Simulation summary

Task: estimate the the study of a defect (r2SCAN+rVV10, against HSE06's band edges, with one trapped carrier's self-interaction removed) result for Si on P's site in BeP2N4 in R-3.
Answer: defect formation energy for a midgap Fermi level, minimized over the allowed atomic chemical potentials 0.10 eV

Task: estimate the r2SCAN result for the Re-Ga-Al compound Re2GaAl in P4mm, #99.
Answer: average volume per atom 14.1 Å³ per atom